Simulation summary

Task: estimate the r2SCAN result for the Li_i–N_O complex in monoclinic HfO2 (in its lowest form at each charge) (remark: the pair may not be bound; not checked against measurements).
Answer: (3+/2+) charge transition level above the VBM 0.72 eV, pressure dependence of the (+3/+2) level above EV, d(ET − EV)/dP 8 meV/GPa and pressure dependence of the (+3/+2) level depth below EC, d(EC − ET)/dP -3 meV/GPa

Q: What does HSE06 ΔSCF on r2SCAN geometries give for the point defect Si_Zn in zincite (ZnO) (charge +2, atom: O with 1 Si at 1.66 Å and 3 Zn at 2.14 to 2.15 Å, 1.7 Å from the defect) (remark: such values missed their lab check)?
A: The EB(O 1s) − EB(O 1s, perfect crystal) is 2.18 eV.

Q: What does r2SCAN give for Si on As's site at the antiphase boundary on (110) in AlAs [F-43m, #216] (after sliding sideways from the ideal structure, charge -1) (remark: not checked against measurements; the reference site may not be converged)?
A: The E_seg at the site nearest the fault plane, negative for binding is -0.588 eV.

Task: estimate the LAK + Boltzmann transport with a constant mean free path result for CaNiIn4 [Cmcm] (r2SCAN structure, axes a < c < b) (remark: not checked against measurements).
Answer: orbital magnetoresistance with the field perpendicular to the current (three-axis average, field × mean free path = 100 T nm) 2.8 %, orbital magnetoresistance with the field perpendicular to the current (three-axis average, field × mean free path = 1000 T nm) 62 %, ordinary (orbital) longitudinal magnetoresistance averaged over three axes at a field–mean-free-path product of 100 T nm 1.0 % and ordinary (orbital) longitudinal magnetoresistance averaged over three axes at a field–mean-free-path product of 1000 T nm 16 %

Task: estimate the HISS result for oxygen vacancy in amorphous Ga–Zn–O (Ga:Zn = 1:5) (150-atom sample no. 1, Fermi level at the conduction band minimum, against ½O2) (remark: a learned potential made the glass; not checked against measurements).
Answer: formation energy at the most stable site in charge state 0 3.68 eV

Q: What does rev-vdW-DF2 give for the reaction dmap* → CH3N(CH3)CHCH(CH3)O* + H* on Ni/Si-terminated NiSi(111) (dmap: 1-dimethylamino-2-propoxide)?
A: The transition-state C–H bond length for the bond being broken is 1.64 Å, the magnitude of the imaginary frequency at the transition state in the rigid-slab approximation is 896 cm^-1, the transition-state net Bader charge of the adsorbate is -1.06 e and the ΔZPE‡ (forward) is -0.17 eV.

Q: What does ωB97X-D3(BJ) give for gaseous CuF2⁺ (triplet, cation of: copper difluoride) (remark: a ground state's spin is unsure)?
A: The shortest distance from the central copper atom to a ligand fluorine atom is 1.668 Å, the longest centre–ligand distance r_max(Cu–F) is 1.769 Å and the angle subtended at Cu by two F atoms is 180 °.

Q: What does rev-vdW-DF2 give for CH2CH(O)CHC(ads) → CHCH(O)CHC(ads) + H(ads) on the Ir(111) surface (remark: this method missed its lab check)?
A: The barrier height from the adsorbed reactant to the transition state is 0.75 eV.

Q: What does r2SCAN with half a core hole give for an O atom (neighbours Ga at 1.82 Å (which has 4 O), Zn at 2.02 Å (5 O), In at 2.08 Å (5 O); 2.38 Å from the defect) at an O vacancy (charge +2; the missing O was bonded to 1 In and 2 Ga; nearest metals In at 2.3 Å, Ga at 2.5 Å, Zn at 2.9 Å, Ga at 3.1 Å and Ga at 3.5 Å) in InGaZnO4 in a low-density amorphous state at 5.53 g/cm³ (remark: such values missed their lab check; a learned potential made the glass)?
A: The O K-edge XANES onset shift (same atom, with defect minus without) is -0.02 eV and the ΔE_centroid (O K-edge XAS, relative to the same atom without the defect) is -0.13 eV.

Q: What does r2SCAN give for an O atom (bonded to 3 In and 1 Zn; 3.31 Å from the defect) at an O vacancy holding one H (charge -1; as H on metal; the missing O was bonded to 3 In and 1 Zn; nearest metals Zn at 1.8 Å, In at 2.2 Å, In at 2.7 Å, In at 2.8 Å and In at 3.4 Å) in amorphous phase of In-Ga-Zn-O with 2:1:1 cation stoichiometry (remark: such values missed their lab check; a learned potential made the glass; it may ionize in a larger cell; metals trap two of the electrons, and in HSE06 such forms are almost never as stable as charge +1; the sign means little, as η is near 1)?
A: The ¹⁷O quadrupolar coupling constant C_Q is -3.12 MHz and the EFG asymmetry parameter η is 0.98.

Task: estimate the LDA result for a 5-layer stack of WSe2 in AbA BcB CaC AcA BaB stacking (sites lettered from the bottom, anions in capitals) (remark: not checked against measurements).
Answer: Δz between the facing atomic planes of layers 1 and 2 (bottom layer = 1) 3.079 Å, Δz between the facing atomic planes of layers 2 and 3 (bottom layer = 1) 3.087 Å, Δz between the facing atomic planes of layers 3 and 4 (bottom layer = 1) 3.070 Å and Δz between the facing atomic planes of layers 4 and 5 (bottom layer = 1) 3.080 Å

Task: estimate the optB88-vdW//rev-vdW-DF2 result for CO adsorbed on Si-terminated Mo3Si(110) (remark: the same calculation in rev-vdW-DF2 missed its lab check).
Answer: surface binding energy of the adsorbate, Eb (negative if bound) -1.66 eV and reaction energy to form it from the gases CH4, H2O and H2 0.98 eV